Calculated properties

fluorite-type NbH2, neutral V_H center, 48-atom cell, Nb-rich by DFT (LDA) (remark: doubtful: it includes the strain energy of another functional's geometry) => formation energy 0.1 eV
ordered Ge0.5Si2.5N4 (space group I-4), neutral V_N center (next to 3 Si), 28-atom cell, from the pure elements by SevenNet-0 (machine-learned potential) => formation energy 5.0 eV
TaNbWSe4S2, neutral S vacancy (next to 2 Ta and 1 W) in a sheet, 27-atom cell, from the pure elements by DFT-PBE (remark: doubtful: it includes the strain energy of another functional's geometry) => formation energy 2.9 eV
SbSeI (space group Pnma), neutral F_i center, 24-atom cell, from the pure elements by PBEsol+D3(BJ) (remark: doubtful: it includes the strain energy of another functional's geometry) => formation energy -1.7 eV
TaSi5Ge6 (space group P-4m2), neutral Ta_i center, 24-atom cell, from the pure elements by DFT-PBE (remark: doubtful: it includes the strain energy of another functional's geometry) => formation energy -0.2 eV
B20 CoSi (space group P213), neutral N interstitial, 32-atom cell, Si-rich by DFT-PBE (remark: doubtful: it includes the strain energy of another functional's geometry) => formation energy 3.7 eV
Ti5CN4 (space group R-3m), neutral V_N center (site 1 of 2), 40-atom cell, from the pure elements by DFT-PBE => formation energy 2.5 eV
In4Al2As3Sb3 (space group P1), neutral Sb_In center (site 4 of 4), 24-atom cell, from the pure elements by DFT-PBEsol (remark: doubtful) => formation energy 1.2 eV
ZrSiO4 (space group I41/amd), neutral O vacancy, 36-atom cell, from the pure elements by DFT-PBE (remark: doubtful: it includes the strain energy of another functional's geometry) => formation energy 5.3 eV
Pb3S2Se (space group P-1), neutral Se_Pb center (next to 5 S and 1 Se), 36-atom cell, from the pure elements by DFT-PBEsol => formation energy 2.5 eV
Cd3SSeTe (space group P3m1), neutral Cd interstitial, 36-atom cell, from the pure elements by rSCAN (remark: doubtful: it includes the strain energy of another functional's geometry) => formation energy 1.5 eV
CeZrO2S2 (space group R3m), neutral V_S center (next to 3 Ce), 24-atom cell, from the pure elements by PET-OMat-S+D3(BJ) (machine-learned potential) => formation energy 2.2 eV
InGa2AlSb4 (space group Pmm2), neutral Ga-on-Sb antisite (next to 2 Al and 2 Ga), under -1.6% of biaxial strain in the (001) plane ({001} on the underlying tetragonal axes), 32-atom cell, from the pure elements by DFT-PBEsol => formation energy 1.4 eV
Si6Ge5Sn (space group P3m1), neutral Sn_i center, 36-atom cell, from the pure elements by MACE-MPA-0 (machine-learned potential) => formation energy 2.2 eV
RuCoAl2 (space group P4/mmm), neutral V_Ru center, 32-atom cell, from the pure elements by DFT-PBEsol => formation energy 1.7 eV
Rb4TiSe4 (space group P-43m), neutral Rb_i center, 36-atom cell, from the pure elements by DFT-PBEsol => formation energy 0.9 eV
Hf2Zr2C3N (space group R-3m), neutral Zr vacancy, 32-atom cell, from the pure elements by AM05 (remark: doubtful: it includes the strain energy of another functional's geometry) => formation energy 9.3 eV
Ga3Al3PSb5 (space group P3m1), neutral V_Sb center (site 1 of 5), 36-atom cell, from the pure elements by DFT-PBEsol (remark: doubtful: it includes the strain energy of another functional's geometry) => formation energy 2.4 eV
alpha-GeTe, neutral V_Te center, 32-atom cell, Te-rich by DFT-PBE => formation energy 2.5 eV
ordered Si0.25Ge0.75O2 (space group C2), neutral V_O center (site 4 of 4), 24-atom cell, from the pure elements by SevenNet-l3i5 (machine-learned potential) => formation energy 4.0 eV
Ge2InSbTe5 (space group P3m1), neutral V_Ge center (site 2 of 2), 36-atom cell, from the pure elements by MACE-MPA-0 (machine-learned potential) (remark: doubtful: it includes the strain energy of another functional's geometry) => formation energy 0.8 eV
ordered Si2.5Ge0.5C2 (space group Cm), neutral V_Si center (site 4 of 5), 30-atom cell, from the pure elements by PET-OMat-S (machine-learned potential) => formation energy 4.5 eV
YIn2N3 (space group P-3m1), neutral V_N center (next to 3 In and 3 Y), 24-atom cell, from the pure elements by DFT-PBEsol => formation energy 2.8 eV
ordered Ge2.5Sn0.5N4 (space group Pm), neutral V_N center (site 4 of 8), 28-atom cell, from the pure elements by DFT-r2SCAN => formation energy 2.9 eV